| crystal | case | method | remark | result |
|---|---|---|---|---|
| wurtzite Al0.75Sc0.25N with Lu on 2.08% of the cation sites | stress-free, one quasi-random Al35Sc12LuN48 cell, lowest unconstrained path found for polarization reversal in 48 formula units | GGA-PBEsol | not checked against measurements | switching barrier 71.5 meV per formula unit |
| reaction Cu(dmap)2* → Cu(CH3N(CH3)CH2CH(CH2)O)(dmap)* + H* on Al-terminated θ-CuAl2(001) | dmap: 1-dimethylamino-2-propoxide | harmonic transition-state theory on optB88-vdW//rev-vdW-DF2 | the same calculation in rev-vdW-DF2 missed its lab check on barriers | log10 of the forward rate constant in s⁻¹ (200 °C) -3.2; log10 of the forward rate constant in s⁻¹ (300 °C) -0.4; log10 of the forward rate constant in s⁻¹ (400 °C) 1.5; log10 of the reaction probability per collision from the gas (300 °C) 0.0 |
| Σ3 asymmetric tilt grain boundary in face-centred cubic aluminum that joins an (11 11 1̄) plane to an (115) plane about the [11̄0] tilt axis | - | r²SCAN | this method missed its lab check | grain boundary energy 0.386 J/m²; excess volume per area 0.23 Å |
| AbA/BaB/AbA/BaB-stacked 4-layer WS₂ | site letters run upward through the stack, cations lowercase and anions uppercase | rev-vdW-DF2 | not checked against measurements | lattice constant (fixed at the lone layer's) 3.170 Å; interlayer binding energy (per interface) 22.83 meV/Å²; electrostatic potential step (vacuum above minus below) 0.0 mV; out-of-plane 2D polarization (positive upward) 0.000 pC/m |